Calculated properties

Within optB88-vdW, CClN (space group #59) (P = 1.5 GPa) is found to have a lowest optical phonon at the zone centre (negative if imaginary) of 84.80 cm⁻¹.
Al2AsSb (space group #160) was studied in DFT (LDA), where its lowest optical phonon at the zone centre (negative if imaginary) equals 45.44 cm⁻¹.
NbNO5 (space group #129) was studied in DFT-PBEsol, where its lowest optical phonon at the zone centre (negative if imaginary) equals -94.29 cm⁻¹, its mean electronic relative permittivity equals 5.641, its long-wavelength refractive index (mean over directions) equals 2.375 and its birefringence (extraordinary less ordinary index) equals 0.149.
Within SevenNet-0 (machine-learned potential), AlNi7 (space group #10) is found to have a lowest optical phonon at the zone centre (negative if imaginary) of 95.40 cm⁻¹.
CrFe3S4 (space group #215) was studied in MACE-MPA-0 (machine-learned potential), where its lowest optical phonon at the zone centre (negative if imaginary) equals 74.77 cm⁻¹.
Within DFT-PBEsol, PtBiSe (space group Pmn21) is found to have a lowest optical phonon at the zone centre (negative if imaginary) of 56.25 cm⁻¹.
AlB2-type HfB2 (space group #191) (uniaxially strained by +3% along [0001]) was studied in DFT (r2SCAN), where its lowest optical phonon at the zone centre (negative if imaginary) equals 426.0 cm⁻¹.
IBrCl2 (space group P-1) was studied in rVV10, where its lowest optical phonon at the zone centre (negative if imaginary) equals 42.69 cm⁻¹.
α-tetrathiafulvalene (C6H4S4) (space group P21/c) (at 2 GPa) was studied in r²SCAN+D3(BJ), where its lowest optical phonon at the zone centre (negative if imaginary) equals 52.75 cm⁻¹.
Ti3Ga4 (space group #71) was studied in PET-OMat-S (machine-learned potential), where its lowest optical phonon at the zone centre (negative if imaginary) equals 61.91 cm⁻¹.
Nb3Mo3GaGe (space group R3) was studied in PET-OMAD-S (machine-learned potential), where its lowest optical phonon at the zone centre (negative if imaginary) equals 125.1 cm⁻¹.
Within hybrid DFT (HSE06), AgSbO2 (space group R-3m) is found to have a lowest optical phonon at the zone centre (negative if imaginary) of -114.2 cm⁻¹.
C10HgMn2O10 (space group #2) ((010) biaxial strain, ε = +1.5%) was studied in r²SCAN+rVV10, where its lowest optical phonon at the zone centre (negative if imaginary) equals 48.22 cm⁻¹.
Within PBEsol+D3(BJ), CS14 (space group #166) (P = 3 GPa) is found to have a lowest optical phonon at the zone centre (negative if imaginary) of 46.16 cm⁻¹.
Within PET-MAD-S 1.6 (machine-learned potential), ReTiSe4 (space group #65) is found to have a lowest optical phonon at the zone centre (negative if imaginary) of -35.82 cm⁻¹.
Within PET-OMat-S (machine-learned potential), Sr2Si3 (space group #63) is found to have a lowest optical phonon at the zone centre (negative if imaginary) of -96.84 cm⁻¹.